First-principles data

| crystal | space group | system | functional | result |
|---|---|---|---|---|
| inverse Heusler Fe2CoSi | F-43m | - | r²SCAN | density of states within about 0.4 eV of the Fermi level 0.513 states/eV per atom; spin polarisation near the Fermi level -3.85 %; largest spin moment on one atom 2.826 μB |
| mercury zinc telluride Hg<sub>5</sub>Zn<sub>2</sub>Te<sub>7</sub> | No. 22 | - | r²SCAN | lattice constant a 6.429 Å; lattice constant b 6.432 Å; lattice constant c 45.30 Å |
| francium lithium mercury selenide FrLiHgSe<sub>2</sub> | No. 119 | (100) facet, 6.6 Å film | r²SCAN | electron affinity 3.44 eV |
| thorium tantalum oxide ThTa<sub>2</sub>O<sub>7</sub> | No. 12 | F<sub>O</sub> center (site 1 of 7), 1 in 28 | HSE06 | theoretical widest gap near the Fermi level 4.184 eV; theoretical gap between filled and empty levels 0.000 eV |
| intermetallic Ca<sub>5</sub>Pd<sub>4</sub>Ag | No. 123 | (110) facet, 5.0 Å film | PBEsol | density of states within about 0.2 eV of the Fermi level 0.414 states/eV per atom |
| intermetallic Sr<sub>8</sub>Ag | No. 139 | (100) facet, 20.5 Å film | HSE06 | theoretical band gap 0.00 eV |
| HfCoSi3 | Cmmm | (100) surface, 3.8 Å film | HSE06 | work function 4.79 eV |
| HfSnSSe<sub>3</sub> | No. 6 | - | MS-B86bl | density of states within about 0.2 eV of the Fermi level 0.157 states/eV per atom |